Simulation summary

With HSE06 hybrid DFT, we obtain for Ca₄AuInPb₂ (R3̄m) a calculated electronic band gap of 0.00 eV. Calculations on ScZrIn₂ (P4/mmm) with r2SCAN meta-GGA yield a bulk modulus B0 of 85 GPa. With r2SCAN meta-GGA, we obtain for TiTaW₂ (F4̄3m) a calculated Eg (with SOC) of 0.00 eV. Calculations on CuScF₅ (C2/c) with r2SCAN meta-GGA yield a hull distance of 33 meV per atom, a cohesive energy of 4.94 eV/atom and a crystallographic density Dx of 3.76 g/cm³. With HSE06 hybrid DFT, we obtain for CsAgBiCl6 (C2) a calculated minimum vertical gap between the valence and conduction bands of 1.66 eV and a calculated Eg (with SOC) of 1.59 eV. Calculations on Pd3PtGe2 (Ibam) with r2SCAN meta-GGA yield a DOS at EF with SOC of 0.19 per eV per atom. Calculations on Ti₁₀CoSb₅ (I422) with r2SCAN meta-GGA yield a N_3d(EF) of Ti in states/(eV·Ti atom) of 1.04, a N_3d(EF) of Co in states/(eV·Co atom) of 0.63, a N_5s(EF) of Sb in states/(eV·Sb atom) of 0.007 and a N_5p(EF) of Sb in states/(eV·Sb atom) of 0.056. Calculations on Y₂NiF₈ (C2/m) with r2SCAN+U shifted to the HSE06 gap yield a static refractive index n(0) of 1.53, a high-frequency dielectric constant ε∞ of 2.33, a refractive index n (λ = 589 nm) of 1.54, a zero-frequency electronic birefringence Δn(0) of 0.048, a refractive-index anisotropy at 589 nm of 0.050 and an Abbe's number of 86. Calculations on Pd6CuZn2 (P42/mnm) with r2SCAN meta-GGA yield a N_4d(EF) of Pd in states/(eV·Pd atom) of 0.20, a N_3d(EF) of Cu in states/(eV·Cu atom) of 0.10 and a N_3d(EF) of Zn in states/(eV·Zn atom) of 0.003. Calculations on Ca₂NiIn₂ (C2/m) with r2SCAN meta-GGA yield a spectral width of the hyperbolic regime of 0.00 eV and an average interband dielectric loss factor ε″ over the 800–2500 nm band of 30. With r2SCAN meta-GGA, we obtain for Mg₂MnGaN₄ (Pmn2₁) an occupation n_2p per N atom of 4.5 and an occupied N 2p band centre relative to the VBM of -3.56 eV. Calculations on K₃Cu₂CrCl₉ (C2/m) with r2SCAN+U yield a total magnetic moment per atom of 0.27 Bohr magnetons per atom.